| formula | symmetry | case | method | remark | result |
|---|---|---|---|---|---|
| orthorhombic PtSi | Pnma | - | PBE | - | mean density of states in a window of roughly ±0.4 eV centred on EF 0.252 states/eV per atom |
| scandium trialuminide | P4/mmm | ε_biaxial = -1.5%, strain plane (001) | RPBE | - | mean density of states in a window of roughly ±0.4 eV centred on EF 0.333 states/eV per atom |
| Y2Tl5In intermetallic | I4/mmm | V_Tl^× defect (next to 2 In, 6 Tl and 4 Y), 32 atoms per supercell | LDA | - | mean density of states in a window of roughly ±0.4 eV centred on EF 0.540 states/eV per atom |
| potassium silver bismuth antimonide K2AgBiSb2 | P-4m2 | - | PBEsol | - | mean density of states in a window of roughly ±0.4 eV centred on EF 0.149 states/eV per atom |
| Si4Ge3C | P-43m | - | PBEsol | - | mean density of states in a window of roughly ±0.4 eV centred on EF 0.112 states/eV per atom; highest Γ-point phonon frequency of the simulation cell 567.8 1/cm; ΔH_mix relative to SiC (F-43m) and SiGe (F-43m) 259.4 meV/atom |
| LiPt7 intermetallic | Fm-3m | Ni_Pt defect (next to 2 Li and 10 Pt), on 1 of 28 sublattice sites | PBE | - | mean density of states in a window of roughly ±0.4 eV centred on EF 1.048 states/eV per atom |
| palladium nickel silicide PdNiSi2 | P21/m | In_Pd defect, on 1 of 8 sublattice sites | r2SCAN+rVV10+SOC | - | mean density of states in a window of roughly ±0.4 eV centred on EF 0.344 states/eV per atom |
| lead cadmium telluride PbCdTe2 | R-3m | V_Pb^× defect, 28 atoms per supercell | AM05 | doubtful | mean density of states in a window of roughly ±0.4 eV centred on EF 0.310 states/eV per atom |
| TiMo3Se3Te5 | P3m1 | Bi substituting for Se (site 3 of 3), 1 in 9 | r2SCAN | - | mean density of states in a window of roughly ±0.4 eV centred on EF 0.290 states/eV per atom |
| Ni4AuCuSn2 intermetallic | R-3m | V_Ni^× defect (next to 1 Au, 3 Cu, 6 Ni and 4 Sn), 32 atoms per supercell | r2SCAN+rVV10 | - | mean density of states in a window of roughly ±0.4 eV centred on EF 0.487 states/eV per atom |
| Ag6InSn intermetallic | P4/mmm | - | PBEsol | - | mean density of states in a window of roughly ±0.4 eV centred on EF 0.309 states/eV per atom |
| barium platinum phosphide BaPtP | P213 | Te_P defect, 25% Te doping | r2SCAN | - | mean density of states in a window of roughly ±0.4 eV centred on EF 0.420 states/eV per atom |
| TiNbSe2Te2 | Pm | - | optB88-vdW | - | mean density of states in a window of roughly ±0.4 eV centred on EF 0.549 states/eV per atom |
| GaAlNAs | P3m1 | S substituting for As, 11.1% S | PBE | - | mean density of states in a window of roughly ±0.4 eV centred on EF 0.096 states/eV per atom |
| cobalt nickel silicide CoNi3Si8 | Cmmm | V_Si^× defect (next to 4 Ni), 24 atoms per supercell | PBEsol | - | mean density of states in a window of roughly ±0.4 eV centred on EF 0.276 states/eV per atom |
| silver cadmium antimonide AgCdSb | F-43m | Sn_Sb defect, on 1 of 8 sublattice sites | PBE | - | mean density of states in a window of roughly ±0.4 eV centred on EF 0.346 states/eV per atom |